SiCl4 adsorbed on amorphous SiO2 with 4.1 Si-CH3 per nm² (coverage 0.69 per nm², intact) was studied in r2SCAN+rVV10 (remark: one small patch, and a learned potential made the glass; at best metastable, as a reacted form is lower in r2SCAN+rVV10), where its distortion energy of the surface on adsorption equals 0.01 eV, its adsorbate contribution to the deformation energy equals 0.00 eV, its interaction energy of adsorbate and substrate frozen in their adsorbed geometries equals -0.41 eV, its ΔE<sub>c</sub>,nl on adsorption (nonlocal dispersion term) equals -0.31 eV, its ΔZPE of adsorption equals 0.01 eV and its top harmonic vibrational wavenumber of the adsorbate equals 616 1/cm.
CF<sub>4</sub>/Si(100)-(2×1)-Cl (one Cl bonded to each dimer atom) (non-dissociative adsorption, θ = 0.85 nm⁻²) was studied in r2SCAN+rVV10, where its distortion energy of the surface on adsorption equals 0.00 eV, its adsorbate contribution to the deformation energy equals 0.00 eV, its interaction energy of adsorbate and substrate frozen in their adsorbed geometries equals -0.16 eV, its ΔE<sub>c</sub>,nl on adsorption (nonlocal dispersion term) equals -0.11 eV, its ΔZPE of adsorption equals 0.01 eV and its top harmonic vibrational wavenumber of the adsorbate equals 1241 1/cm.
Within r2SCAN+rVV10, Ta(OEt)5 adsorbed on hydroxylated α-Al2O3(0001), with 15.3 bridging OH per nm² (non-dissociative adsorption, θ = 0.73 nm⁻²) is found to have a distortion energy of the surface on adsorption of 0.69 eV, an adsorbate contribution to the deformation energy of 1.30 eV, an interaction energy of adsorbate and substrate frozen in their adsorbed geometries of -4.01 eV and a ΔE<sub>c</sub>,nl on adsorption (nonlocal dispersion term) of -0.99 eV.
Within r2SCAN+rVV10, BuOH adsorbed on TiN(111), with a full layer of O in the places of the next N (non-dissociative adsorption, θ = 1.08 nm⁻²) (remark: an idealized termination; a bond of the surface opens) is found to have a distortion energy of the surface on adsorption of 1.40 eV, an adsorbate contribution to the deformation energy of 0.08 eV, an interaction energy of adsorbate and substrate frozen in their adsorbed geometries of -2.22 eV and a ΔE<sub>c</sub>,nl on adsorption (nonlocal dispersion term) of -0.29 eV.
Within r2SCAN+rVV10, SiMe4 adsorbed on hydroxylated monoclinic HfO2(-111), with 2.3 terminal OH and 2.3 bridging OH per nm² (non-dissociative adsorption, θ = 0.76 nm⁻²) is found to have a distortion energy of the surface on adsorption of 0.05 eV, an adsorbate contribution to the deformation energy of 0.04 eV, an interaction energy of adsorbate and substrate frozen in their adsorbed geometries of -0.76 eV and a ΔE<sub>c</sub>,nl on adsorption (nonlocal dispersion term) of -0.39 eV.
the β-Si<sub>3</sub>N<sub>4</sub>(0001) surface bearing 6.0 NH<sub>2</sub> and 6.0 NH per nm², with adsorbed Mo(C<sub>6</sub>H<sub>6</sub>)<sub>2</sub> (non-dissociative adsorption, θ = 0.67 nm⁻²) was studied in r2SCAN+rVV10, where its distortion energy of the surface on adsorption equals 0.01 eV, its adsorbate contribution to the deformation energy equals 0.01 eV, its interaction energy of adsorbate and substrate frozen in their adsorbed geometries equals -0.63 eV and its ΔE<sub>c</sub>,nl on adsorption (nonlocal dispersion term) equals -0.42 eV.
Within r2SCAN+rVV10, AlMe2Cl adsorbed on fluorinated rutile TiO2(110), with 5.2 terminal F and 5.2 bridging F per nm² (coverage 0.87 per nm², intact) (remark: the gap nearly closes, so it's sensitive to the cell and method; the surface is metastable, as it has a lower form; at best metastable, as a reacted form is lower in r2SCAN+rVV10) is found to have a distortion energy of the surface on adsorption of 0.97 eV, an adsorbate contribution to the deformation energy of 0.87 eV, an interaction energy of adsorbate and substrate frozen in their adsorbed geometries of -3.00 eV and a ΔE<sub>c</sub>,nl on adsorption (nonlocal dispersion term) of -0.30 eV.
Within r2SCAN+rVV10, adsorbed HfCl<sub>4</sub> on bare Cu(111) (non-dissociative adsorption, θ = 1.14 nm⁻²) is found to have a distortion energy of the surface on adsorption of 0.15 eV, an adsorbate contribution to the deformation energy of 2.48 eV, an interaction energy of adsorbate and substrate frozen in their adsorbed geometries of -3.86 eV, a ΔE<sub>c</sub>,nl on adsorption (nonlocal dispersion term) of -0.69 eV, a ΔZPE of adsorption of 0.00 eV and a top harmonic vibrational wavenumber of the adsorbate of 359 1/cm.